Calculated properties

## (001)-oriented tetragonal Lu2Ge2O7 surface
r²SCAN results
remark: may be polar
specific surface energy: 1.6 J/m²

## (21-31)-oriented Ba6SrI14 surface (space group #148)
r²SCAN results
specific surface energy: 0.1 J/m²

## (11-20)-oriented Zr2Nb4Mn7 surface (space group #166), nonmagnetic calculation
PBEsol results
specific surface energy: 2.9 J/m²

## tephroite (Mn2SiO4), (100) face
r²SCAN+U results
specific surface energy: 0.8 J/m²

## (110)-oriented Ag2BiIO6 surface (space group #12)
r²SCAN+rVV10 results
remark: may be polar
specific surface energy: 1.1 J/m²

## Nb2Mo2Mn8InAlSn2 (space group P4/mmm), (101) surface
r²SCAN+rVV10 results
specific surface energy: 1.8 J/m²

## (0001)-oriented GdIBr surface (space group #186)
r²SCAN+rVV10 results
specific surface energy: 0.1 J/m²

## (111)-oriented Be3SiB2 surface (space group #224)
r²SCAN results
specific surface energy: 1.4 J/m²

## (20-21)-oriented Ti2SiC MAX phase surface
r²SCAN results
specific surface energy: 2.1 J/m²

## La5GdO8 (space group P3m1), (01-16) surface
r²SCAN results
specific surface energy: 0.8 J/m²

## (001)-oriented Ca5PtSi2 surface (space group #140)
PBEsol results
specific surface energy: 0.8 J/m²

## (100)-oriented Tl2GeS3 surface (space group #36)
r²SCAN results
specific surface energy: 0.1 J/m²